{"formula": "Si supercell with 1 Si removed and 1 B and 2 Zn inserted (q = +1, structure 486622)", "xc": "PBEsol", "E_rel (start = 0) [eV]": 0.26}